Calculated properties

| crystal | space group | functional | result |
|---|---|---|---|
| NbMnSe<sub>4</sub> | No. 12 | r²SCAN+rVV10 | geometric thickness of one layer (without vdW radii) 3.10 Å; basal spacing of the crystal 6.01 Å; minimum interatomic separation between neighbouring layers 3.57 Å |
| Co(PF6)2 | P-1 | r²SCAN+U+rVV10 | geometric thickness of one layer (without vdW radii) 6.56 Å; basal spacing of the crystal 7.77 Å; minimum interatomic separation between neighbouring layers 2.81 Å |
| ZnIrCa<sub>2</sub> | No. 160 | r²SCAN+rVV10 | geometric thickness of one layer (without vdW radii) 3.50 Å; relaxation strain of the exfoliated layer 0.5 %; basal spacing of the crystal 7.02 Å; minimum interatomic separation between neighbouring layers 4.21 Å |
| CrNiSe<sub>2</sub> | No. 14 | r²SCAN+rVV10 | geometric thickness of one layer (without vdW radii) 3.95 Å; basal spacing of the crystal 6.42 Å; minimum interatomic separation between neighbouring layers 3.62 Å |
| InGeTe<sub>3</sub> | No. 148 | r²SCAN+rVV10 | geometric thickness of one layer (without vdW radii) 3.80 Å; relaxation strain of the exfoliated layer 0.0 %; basal spacing of the crystal 7.20 Å; minimum interatomic separation between neighbouring layers 4.12 Å |
| C6H5AgN2O2S | #14 | r²SCAN+rVV10 | geometric thickness of one layer (without vdW radii) 10.24 Å; basal spacing of the crystal 9.74 Å; minimum interatomic separation between neighbouring layers 2.29 Å |
| Ta<sub>2</sub>CSb<sub>2</sub> | No. 166 | r²SCAN+rVV10 | geometric thickness of one layer (without vdW radii) 6.89 Å; relaxation strain of the exfoliated layer 0.0 %; basal spacing of the crystal 10.79 Å; minimum interatomic separation between neighbouring layers 4.32 Å |
| Ta2NiSe4S2 | C2/m | r²SCAN+rVV10 | geometric thickness of one layer (without vdW radii) 3.40 Å; basal spacing of the crystal 6.08 Å; minimum interatomic separation between neighbouring layers 3.55 Å |
| Sr(ClO2)2 | Ccce | r²SCAN+rVV10 | geometric thickness of one layer (without vdW radii) 4.37 Å; basal spacing of the crystal 6.13 Å; minimum interatomic separation between neighbouring layers 3.43 Å |
| CeHBrCl | No. 186 | r²SCAN+rVV10 | geometric thickness of one layer (without vdW radii) 3.72 Å; relaxation strain of the exfoliated layer 0.0 %; basal spacing of the crystal 6.70 Å; minimum interatomic separation between neighbouring layers 3.78 Å |
| manganese(II) fluorosulfate | No. 147 | r²SCAN+U+rVV10 | geometric thickness of one layer (without vdW radii) 6.33 Å; relaxation strain of the exfoliated layer -0.5 %; basal spacing of the crystal 6.68 Å; minimum interatomic separation between neighbouring layers 2.97 Å |
| ZrP2Se6 | R3 | r²SCAN+rVV10 | geometric thickness of one layer (without vdW radii) 3.50 Å; relaxation strain of the exfoliated layer 0.4 %; basal spacing of the crystal 6.71 Å; minimum interatomic separation between neighbouring layers 3.83 Å |
| InCrBr6 | C2 | r²SCAN+U+rVV10 | geometric thickness of one layer (without vdW radii) 2.98 Å; basal spacing of the crystal 6.21 Å; minimum interatomic separation between neighbouring layers 3.81 Å |
| Fe<sub>2</sub>TeSe | No. 99 | r²SCAN+rVV10 | geometric thickness of one layer (without vdW radii) 3.43 Å; relaxation strain of the exfoliated layer 0.0 %; basal spacing of the crystal 6.10 Å; minimum interatomic separation between neighbouring layers 3.82 Å |
| NbTaCTe<sub>2</sub> | No. 156 | r²SCAN+rVV10 | geometric thickness of one layer (without vdW radii) 6.24 Å; relaxation strain of the exfoliated layer 0.0 %; basal spacing of the crystal 9.78 Å; minimum interatomic separation between neighbouring layers 4.05 Å |